{"formula": "CoMnO2F2", "sg": "Cmmm", "case": "on the lattice of CrMnO2F2", "xc": "r2SCAN+rVV10", "highest spin magnetic moment among all atomic sites [μ_B]": 3.522}